Computed values

r2SCAN run on skutterudite Co2Ge3S3, (31-42) surface, NM calculation finished: surface energy = 1.21 J/m2
r2SCAN run on hexagonal LuReC2 [P63/mmc], (10-11) surface finished: surface energy = 2.35 J/m2
r2SCAN run on triclinic Li3CuGa2Al2Ge8N16 [P1], (11-1) surface (remark: may be polar) finished: surface energy = 1.82 J/m2
r²SCAN+rVV10 run on orthorhombic RbGaC9Te2 [Fmmm], (001) surface finished: surface energy = 0.12 J/m2
r2SCAN run on cubic Ba8Hf3Sb4O24 [Pm-3m], (110) surface (remark: may be polar) finished: surface energy = 1.27 J/m2
r2SCAN run on trigonal Li6Zn2P [P-3m1], (01-11) surface (remark: perhaps lowered by a distortion) finished: surface energy = 0.63 J/m2
r2SCAN run on tetragonal KCu2Si2 [I4/mmm], (001) surface finished: surface energy = 0.54 J/m2
r2SCAN run on tetragonal ScNi4As2 [P42/mnm], (201) surface, NM calculation finished: surface energy = 1.57 J/m2
r²SCAN+rVV10 run on orthorhombic Cs6KBi3F20 [Fmm2], (111) surface (remark: perhaps lowered by a distortion) finished: surface energy = 0.23 J/m2
r2SCAN run on triclinic Nd5NSe4 [P-1], (-121) surface finished: surface energy = 0.61 J/m2
r²SCAN+rVV10 run on orthorhombic NdScNi [Pnma], (101) surface, NM calculation finished: surface energy = 1.24 J/m2
r2SCAN run on monoclinic Ca5Al6V4O24 [C2], (130) surface (remark: perhaps lowered by a distortion) finished: surface energy = 0.94 J/m2
r2SCAN run on Sc6GeTe5 [C2/m], (10-1) surface finished: surface energy = 0.47 J/m2
r2SCAN run on L12 trinickel silicide, (111) surface, NM calculation finished: surface energy = 2.17 J/m2
PBEsol run on tetragonal Zr4NiGe [I422], (111) surface, NM calculation finished: surface energy = 1.99 J/m2
r²SCAN+rVV10 run on rhombohedral Al7Te10 [R32], (02-21) surface (remark: may be polar) finished: surface energy = 0.46 J/m2
r2SCAN run on orthorhombic Mn2CoGa [Imm2], (001) surface finished: surface energy = 1.84 J/m2
r2SCAN run on orthorhombic Ca3CuAu6Ge4 [Imm2], (010) surface finished: surface energy = 0.88 J/m2
r2SCAN run on tetragonal Ca4SiTe2 [I-42d], (100) surface finished: surface energy = 0.56 J/m2
r2SCAN run on LiY2SbO6 [P21/c], (011) surface, another cut (remark: perhaps lowered by a distortion) finished: surface energy = 1.47 J/m2
r2SCAN run on monoclinic iron monoaluminide [P21/m], (210) surface finished: surface energy = 1.78 J/m2
r²SCAN+rVV10 run on trigonal Li4MgCdAs2Te [P3m1], (0001) surface finished: surface energy = 0.38 J/m2
r2SCAN run on Zr5AgIn2 [Cmmm], (001) surface finished: surface energy = 1.55 J/m2
r2SCAN run on tetragonal BaFeO3 [I4/mmm], (100) surface finished: surface energy = 0.94 J/m2